Simulation summary

## amorphous AlF3 (a-AlF3), top Al atom (originally bonded to 5 F) carrying 1 CH3 (the surface has 1 F fewer), 1.39 nm² supercell
r²SCAN+rVV10 results
remark: one site of one small amorphous model
Al Bader charge: 2.56 e
sum of the Bader charges of the ligands: -0.73 e
distance the Al atom is displaced outwards: 0.08 angstrom
minimum Al-surface bond length: 1.82 angstrom
CN of Al to the surface (remaining bonds, excluding ligands): 4

## clean a-Al2O3, top Al atom (originally bonded to 3 O) carrying 2 CH3COO (the surface has 2 H on its O atoms), 1.11 nm² supercell
r²SCAN+rVV10 results
remark: one patch of a glass that a learned potential made
Al Bader charge: 2.60 e
sum of the Bader charges of the ligands: -1.77 e
distance the Al atom is displaced outwards: 0.66 angstrom
minimum Al-surface bond length: 1.77 angstrom
CN of Al to the surface (remaining bonds, excluding ligands): 3